[HSE06+rVV10 on r²SCAN+rVV10 geometries] single K atom on free-standing graphene with a mono-H-terminated divacancy (4 rim atoms, one H each) (remark: the same calculation in r2SCAN+rVV10 missed its lab check): binding energy (at its deepest site, against the free atom, positive if bound) = 1.46 eV, energy relative to the free atom (at the transition state for passing through) = 3.36 eV, energy relative to an adatom on the pristine sheet (at its deepest site) = -0.12 eV, energy relative to an adatom on the pristine sheet (at the transition state for passing through) = 4.69 eV
[RPBE//rev-vdW-DF2] the reaction CH2CCCHCHCHCO* → CH2CCCHCHCH* + CO* on Rh(211) (remark: not checked against measurements): reaction energy (each species adsorbed separately) = -0.75 eV
[optB88-vdW//r²SCAN+rVV10] clean (111) facet of Cu, bis(cyclopentadienyl)cobalt adsorbed on a full inhibitor layer of acetylacetone (enol) (bound by Hacac → C5H7O2* + ½ H2; 2.7 per nm²), less one molecule per cell,, 1.48 nm² supercell (remark: not checked against measurements): molecular adsorption energy (negative if bound) = -1.25 eV
[r²SCAN with half a core hole] a-InGaZnO4 model prepared by cooling at 3 K/ps, O atom (neighbours Ga at 1.88 Å (which has 4 O), Ga at 2.00 Å (3 O), Zn at 2.08 Å (4 O), Zn at 2.30 Å (4 O); 2.47 Å from the defect) at an O vacancy (charge 0; the missing O was bonded to 2 Ga and 2 Zn; nearest metals Ga at 1.5 Å, Zn at 1.8 Å, Zn at 1.9 Å, Ga at 2.4 Å and Zn at 3.5 Å), broadening of 1 eV, energy axis shifted so the ZnO peak matches experiment (remark: such values missed their lab check; a learned potential made the glass): onset of the O K-edge absorption (where the cross-section reaches 0.25 Mb) = 532.27 eV, centroid of the O K-edge absorption (over 528 to 548 eV) = 538.53 eV, peak energy of the O K-edge absorption (the only peak) = 535.6 eV
[r²SCAN+SOC + Boltzmann transport with a constant mean free path] Ta5Ga3 (I4/mcm), r²SCAN geometry (remark: the same calculation in r2SCAN missed its lab check; so anisotropic that a polycrystal's value can lie far from the mean): apparent carrier density from the size of the mean Hall coefficient at 295 K = 1.34 ×10²² cm⁻³, Hall mobility at 295 K per nm of mean free path = 1.89 cm²/(V s)
[LC-ωPBE-D3(BJ)/SMD//B3LYP-D4] Si–O bond cleavage by H3PO4 in the low-k organosilicate cluster model Si(CH3)(OH)2-OSiH3 in aqueous solution, associative attack at 1 molar etchant, with 3 more water molecules included explicitly (remark: this method missed its lab check): Gibbs energy barrier at 25 °C (largest rise from the reactants or any minimum reached first) = 83.1 kJ/mol, log10 of the Eyring rate per bond in s⁻¹ (25 °C, 1 mol/L of etchant) = -1.8
[PBEsol on rescaled r²SCAN geometries] CoSi (P2_13), free-standing (100) slab, 0.66 nm thick,, 12-atomic-layer slab, Co/Si termination on both sides, each cut 0.87 Å above the adjacent Co/Si layer (remark: functionals differ widely on its moments): largest atomic magnetic moment = 0.23 μB, lowest atomic magnetic moment (negative if opposed to the largest) = 0.00 μB, net sum of the atomic magnetic moments (per 12-atom cell) = 1.16 μB
[DD-r²SCAN] monoclinic Ga2O3, Li substituting for Ga, Ga sublattice position coordinated by 4 O atoms, mean separation 1.84 Å, total spin magnetization 2 μB (charge state 0), 1 μB (charge state -1): transition level above valence band (0/-1) = 2.15 eV, transition level below conduction band (0/-1) = 3.39 eV